{"formula": "Pd solute at the Σ9(221)[1-10] STGB in fcc Cu", "case": "Γ = 1/0.77 atoms/nm²", "xc": "r2SCAN", "remark": "this method missed its lab check", "min E_seg vs. substitutional solute in bulk Cu (E_seg < 0: segregation favored) [eV]": -0.11}